Simulation summary

* orthorhombic CuGeLaZn2 (Fmm2, orthorhombic): HSE12s computed band gap 0.00 eV
* Ga2AlPAs2 (P3m1), at 8 GPa: hybrid DFT (HSE06) computed band gap 1.76 eV
* zinc-blende InP, shear strain of +1.2% between the [110] and [001] directions: DFT-PBEsol computed band gap 0.53 eV [observed: unstrained InP (sphalerite, F-43m): band gap 1.35 eV (at Γ)]
* InGaS2 (R3m), -0.5% uniaxial strain along [0001]: HSE06+D3(BJ) computed band gap 1.91 eV
* Hg2Zn3S2Te3 (R3m): PBE0+SOC computed band gap 0.45 eV
* trigonal C4SiTaZr2 (P3m1, trigonal): rev-vdW-DF2 computed band gap 0.00 eV
* orthorhombic BaMg2S2Se (Immm, orthorhombic), -3% uniaxial deformation along [001]: GLLB-SC computed band gap 3.74 eV
* monoclinic NiO6V2 (C2/m, monoclinic): TPSSh computed band gap 2.28 eV
* orthorhombic ordered Sc0.75Ga0.25N (Pmmm, orthorhombic), +2.4% (010) biaxial strain, out-of-plane dimension fixed: HLE17 computed band gap 0.95 eV
* monoclinic As4Bi3O16Sc (P2, monoclinic): evGW@r²SCAN computed band gap 5.14 eV
* rhombohedral AlBiSe3 (R3m, rhombohedral): DD-RSH-CAM computed band gap 1.33 eV
* orthorhombic CsNa2RbSSe (Imm2, orthorhombic): hybrid DFT (HSE06) computed band gap 3.08 eV